## ruthenium metal in P6_3/mmc, Cd_Ru
LAK + defect scattering theory results
isotropic average of the dilute-limit defect resistivity per at.%: 6.48 μΩ cm per at.%

## SiO2/Si0.75Ge0.25(110) strained to Si, Si atom (bonded to 1 H at 1.49 Å and 3 Si at 2.28 to 2.33 Å; bonded to the added H; 1.0 Å into the Si0.75Ge0.25 from the interface) at interstitial H (charge -1; at the interface) in a stack
DFT-HSE06 results
remark: one small model of the interface
ground-state Si partial charge from intrinsic atomic orbitals: 0.02 e

## wet-etch reaction in which aqueous HF2⁻ breaks the Ge-Ge bond of germanium modeled as a GeH(GeH3)(OH)-GeH3 cluster, 3 additional explicit water molecules, 1 M etchant, direct pathway without adduct formation
ωB97M-V/SMD//B3LYP-D4 results
remark: this method missed its lab check; ωB97M-V's barriers for Ge and SiGe are far above those from measured etch rates
Gibbs free energy of activation ΔG‡ at 25 °C for the greatest climb from the reactants or any previously reached minimum: 124.6 kJ mol⁻¹
log10 of the per-bond transition state theory rate in s⁻¹ at 25 °C in 1 M etchant: -9.0
log10 of the dilute-limit bimolecular TST rate constant per bond in M⁻¹ s⁻¹ at 25 °C: -9.0

## otherwise clean Si0.5Ge0.5(001)-2×1, strained to the lattice of Si (−2.0%), reaction H* + H* → H2(g) (recombinative desorption) at neighbouring atoms of two dimers in one row (Si-H and Si-H), 2.36 nm² cell
rev-vdW-DF2//r2SCAN+rVV10 results
remark: not checked against measurements; one random arrangement of the alloy
overall reaction energy, products separated: 1.49 eV
surface reaction energy excluding product desorption: 1.51 eV

## amorphous In-Ga-Zn oxide (In:Ga:Zn = 2:1:3), In atom (with a share of the trapped electrons; neighbours O at 2.10, 2.17 and 2.28 Å; nearest metal Ga at 2.66 Å; 1.72 Å from the defect) at an O vacancy holding one H (charge -1; as H on metal; the missing O was bonded to 1 In, 2 Ga and 1 Zn; nearest metals Ga at 1.3 Å, In at 1.7 Å, Zn at 2.7 Å, Ga at 3.1 Å and Zn at 3.3 Å)
HSE06 on r2SCAN geometries results
remark: such values missed their lab check, which had only other elements; a learned potential made the glass; metals trap two of the electrons, and in HSE06 such forms are almost never as stable as charge +1; the sign means little, as η is near 1
¹¹⁵In quadrupole coupling C_Q (eQV_zz/h): -331 MHz
quadrupole asymmetry parameter η: 0.93

## reaction HfH2Cl2(g) → HfH2Cl(g) + Cl(g)
CCSD(T)//ωB97X-D3(BJ) results
remark: not checked against measurements
BDE(0 K): 5.51 eV

## interstitial Ru in amorphous HfSiO4, q = +2 e, Fermi level in mid-gap, arithmetic mean over the global-minimum sites of the cells
DD-PBE0 on r2SCAN geometries results
remark: not checked against measurements; a learned potential made the glass
E_sol vs. isolated Ru atom: -3.27 eV

## bare Co(0001), reaction [C4H9S]* + MoO2Cl2 → Cl* + [C4H9S]MoO2Cl* at a full inhibitor layer of butanethiol (bound by BuSH → C4H9S* + ½ H2; 6.1 per nm²), less one molecule per cell,, 1.47 nm² cell, gas at 10 Pa
transition-state theory on r2SCAN+rVV10 results
remark: not checked against measurements; a higher saddle may lie on the way; no saddle was found; the product can fall back, so it assumes a further step that takes 1 s; the products lie above the transition state; with estimated vibrations
log10 of the site-normalised net rate (s⁻¹) at 250 °C, parallel reactions not considered: -1.2
log10 of the site-normalised net rate (s⁻¹) at 400 °C, parallel reactions not considered: -0.9
log10 of the site-normalised net rate (s⁻¹) at 550 °C, parallel reactions not considered: -1.8

## gaseous MoCl(NCMe)2, name: bis(acetonitrile)chloromolybdenum
ωB97M-V//ωB97X-D3(BJ) results
GS spin multiplicity: 6

## reaction Cu(hfac)* + H* → Cu* + Hhfac* on Al-terminated θ-CuAl2(001), Hhfac: hexafluoroacetylacetone (enol), hfac: hexafluoroacetylacetonate
harmonic transition-state theory on optB88-vdW//rev-vdW-DF2 results
remark: the same calculation in rev-vdW-DF2 missed its lab check on barriers; the surface itself rearranges; a lower path, on which other bonds change too, may exist
log10(k_rev/s⁻¹) at 300 °C, per site at unit coverages: 3.5

## surface reaction Al(N(CH3)2)3(ads) + IrF6(ads) → Al(N(CH3)2)3F(ads) + IrF5(ads) on Al/Ir-terminated IrAl(110)
RPBE//rev-vdW-DF2 results
remark: the surface itself rearranges; only an estimate, as no saddle converged; the top lies below the separated reactants or products
activation energy Ea (reference: reactants adsorbed separately): -0.12 eV

## Y3Al5O12 garnet, Ru_Y, atoms exchanged with reservoirs of the pure elements
rev-vdW-DF2 with HSE06 band edges results
remark: not checked against measurements
E_form (EF at midgap): 9.66 eV
q minimizing the formation energy E_f(q) at EF = Eg/2 above the VBM: 0.00 e

## hydroxylated m-HfO2(-111) with terminal and bridging OH coverages of 2.3 and 2.3 nm⁻², C atom (in C2F3O2; bonded to 2 O and C) of reacted CF3COOH (split into C2F3O2 (on Hf) and H (on O)), adsorbate coverage of 0.76 per nm²
HSE06 ΔSCF on r2SCAN+rVV10 geometries results
remark: its lab check passed, but had no case like this; other products may be lower; less sure, as electrons probably drifted into a level that the hole pulls down
C 1s binding energy (referenced to the vacuum level of the adsorbate-free surface, calibrated to one measured line): 294.68 eV

## amorphous SiO2 with 4.1 OH groups/nm², C atom (in C12H31MoN4; bonded to N and 3 C; one of 2 alike) of reacted Mo(NtBu)2(NMe2)2 (turned into C12H31MoN4 (with H from the slab, on O)), adsorbate coverage of 0.34 per nm²
HSE06 ΔSCF on r2SCAN+rVV10 geometries results
remark: not checked against measurements; one small patch, and a learned potential made the glass; the surface is metastable, as it has a lower form; other products may be lower
core-level C 1s binding-energy shift (relative to C bonded to N and 3 C in gaseous Mo(NtBu)2(NMe2)2): 0.00 eV

## the gas-phase addition MoO2Br2 + CH4 → Mo(CH3O)(OH)Br2
r2SCAN-D4//ωB97X-D3(BJ) results
remark: not checked against measurements
heat of reaction ΔH at 298 K: 146.0 kJ mol⁻¹

## bare Mo(110) surface, surface Mo atom (bonded to 10 Mo, and to C of the adsorbate; level with the adsorbate-free surface's top heavy atom; one of 4 alike) beside reacted HfCp2Me2 (split into C11H13Hf (on Mo) and CH3 (on Mo)), adsorbate coverage of 0.89 per nm²
r2SCAN on r2SCAN+rVV10 geometries results
remark: other products may be lower
Bader atomic charge q(Mo) in the electronic ground state: 0.12 e
net Bader charge of the core-ionized molybdenum atom, core-hole charge included: -0.31 e
range of initial-state Mo 3d5/2 core-level shifts among like atoms (max − min): 0.10 eV

## P21/c monoclinic phase of ZrO2 with Sb dopants at 6.25% of cation sites and charge-neutralizing O vacancies at 1.56% of sites, fully relaxed Zr30Sb2O63 supercell, one special quasi-random structure
DFT-PBEsol results
remark: not checked against measurements
shortest axis of the pseudocubic unit cell: 5.138 angstrom
intermediate pseudocubic lattice constant: 5.233 angstrom
longest pseudocubic axis: 5.308 angstrom

## 4H-silicon carbide, B_C-O_C associate, 4H polytype, charge 0, spin 1/2, on the hexagonal site of C and the quasi-cubic site of C, about Cs symmetry, nucleus: Si with 4 C at 1.86 to 1.89 Å, 2.9 Å from the atom with the most spin, mean of 2 alike
DD-PBE0 on HSE06 geometries results
remark: the isotropic part lacks core polarization
²⁹Si isotropic hf coupling (Axx + Ayy + Azz)/3: -40.8 MHz
anisotropic HF interaction constant b for ²⁹Si (defined by A∥ = a + 2b): -1.88 MHz

## non-crystalline Si3N4 with 4.3 surface NH2 and 4.3 surface NH per square nanometer, reaction [C11H19O2]* + Hf(NMe2)4 → NMe2* + [C11H19O2]Hf(NMe2)3 (Hf(NMe2)4 = tetrakis(dimethylamido)hafnium) at a full inhibitor layer of 2,2,6,6-tetramethyl-3,5-heptanedione (enol) (bound by Hthd + NH2* → C11H19O2* + NH3; 1.7 per nm²), at a gas pressure of 10 Pa, in a 1.16 nm² simulation cell
transition-state theory on ωB97M-V//r2SCAN+rVV10 results
remark: not checked against measurements; from a constrained structure, not a true saddle; its edge-sharing tetrahedra may be unusually reactive; one patch of a glass that a learned potential made; the final products' energy is unknown; the slab has a lower form; with estimated vibrations
log10 of the site-normalised net rate (s⁻¹) at 150 °C, parallel reactions not considered: -80.4
log10 of the site-normalised net rate (s⁻¹) at 250 °C, parallel reactions not considered: -66.3
log10 of the site-normalised net rate (s⁻¹) at 350 °C, parallel reactions not considered: -56.7

## nickel monosilicide in Pnma, Zn diffusion via vacancies, Si-substitutional, in a pair with V_Si, axes chosen so that c > a > b
RPBE on r2SCAN geometries results
remark: not checked against measurements; activation energies built on it missed their lab check
diffusion barrier along [010]: 1.23 eV
upper bound on the 3D migration barrier: 1.42 eV
E_saddle,max (solute hops) − E_min (solute–vacancy pair): 0.41 eV

## ligand-exchange pathway from Rh(CH2CHCH2)(CO)2 + BH3 to RhH(CO)2 + BH2CH2CHCH2 in the gas phase
CCSD(T)//ωB97X-D3(BJ) results
remark: not checked against measurements; its basis overbinds saddles with such heavy atoms, so the barrier is probably too low
enthalpy of the singlet transition state for step 2 of 2 relative to the separated reactants at 298 K: -16.6 kJ mol⁻¹

## CHF3 on the hydroxylated (111) surface of cubic bixbyite Y2O3, 3.1 bridging OH nm⁻², molecular adsorption, coverage 0.52 nm⁻²
r2SCAN+rVV10 results
slab deformation energy: 0.04 eV
adsorbate strain energy (distortion/interaction analysis): 0.02 eV
interaction energy between the distorted adsorbate and distorted surface: -0.65 eV
Ec^nl contribution to E_ads: -0.17 eV
ΔZPE_ads: 0.02 eV
highest-frequency harmonic mode of the adsorbate: 3117 cm-1

## t-HfO2 (P42/nmc) with 3.12% N on the anion sites and 1.56% compensating O vacancies (per O site), coherent with the polar phase's (111) plane at +2% biaxial strain, in its own energetically preferred orientation, Hf32O61N2 simulation cell
DFT-PBEsol results
remark: not checked against measurements; the tetragonal cell is distorted, and is tetragonal only on average
orientationally averaged ε∞: 5.22

## IGZO in P2/m, Zn_Ga-H_i associate, Ga and Zn ordered in rows, charge +1, spin 1/2, about C1 symmetry, nucleus: Zn with 5 O at 1.93 to 2.17 Å, part of the defect, 2.06 Å from the atom with the most spin
DD-PBE0 on HSE06 geometries results
CQ(⁶⁷Zn): 18.8 MHz
net spin within the atom's Voronoi cell: -0.002 electrons

## Cu2O(100) with 5.6 bridging OH/nm² (model of native copper oxide), tetrakis(dimethylamido)hafnium adsorbed on a full inhibitor layer of aniline (bound by aniline + OH* → C6H6N* + H2O; 4.2 per nm²), less one molecule per cell,, 1.43 nm² of surface per supercell
transition-state theory on rev-vdW-DF2//r2SCAN+rVV10 results
remark: not checked against measurements; with estimated vibrations
Arrhenius activation energy for molecular desorption (250 °C): 0.66 eV
common logarithm of k_des in s⁻¹ for the molecularly adsorbed species leaving intact at 150 °C: 11.2
common logarithm of k_des in s⁻¹ for the molecularly adsorbed species leaving intact at 250 °C: 12.7

## NiSi2 in Fm-3m, free-standing 0.61 nm diameter [100] nanowire, 12 atoms per repeat, as Ni4Si8
DFT-r2SCAN results
remark: this method missed its lab check on elements' work functions; partly reconstructed from the ideal cut; magnetic here, unlike the bulk, perhaps spuriously
work function: 4.80 eV

## unsupported defect-free monolayer hexagonal BN carrying a single bromine atom, as landed
RPBE-D3(0) on r2SCAN+rVV10 geometries results
total m_spin: 1 μ_B

## TiBr* → Ti* + Br* on Al-terminated Al3Ti(110)
RPBE//rev-vdW-DF2 results
remark: the program warned about an electronic state; the saddle has no imaginary mode on a rigid slab
Ea from the adsorbed reactant: 1.31 eV

## gaseous AlBrI2, name: bromodiiodoaluminium
binary-encounter-Bethe (BEB) theory on Hartree-Fock orbitals with an ωB97M-V threshold results
remark: not checked against measurements
peak electron-impact total ionization cross section (TICS): 16.5 Å²
electron energy at the peak of the ionisation cross section: 56 eV

## single Li adatom on free-standing pristine monolayer h-BN under 6% biaxial tensile strain
rev-vdW-DF2 on r2SCAN+rVV10 geometries results
remark: the same calculation in r2SCAN+rVV10 missed its lab check
E_sheet + E_free atom − E_sheet+atom at the most stable site: 0.20 eV
transition-state energy for penetration relative to the free atom: 3.99 eV

## aluminum antimonide in F-43m, glide on (111) with slip vector 1/2[1-10], shuffle plane, p-type with a carrier density of 2×10²⁰ cm⁻³
DFT-r2SCAN results
remark: not checked against measurements
γ_usf, relaxed parallel as well as perpendicular to the slip plane: 922 mJ/m²
fraction of the full slip at which the generalized stacking fault energy peaks, also relaxed laterally: 0.5

## gaseous InHEt⁻, singlet, anion of: ethylhydridoindium
ωB97X-D3(BJ) results
r(In-H) (center to ligand): 1.892 angstrom
r(In-C) (center to ligand): 2.283 angstrom
C–In–H angle: 93 degrees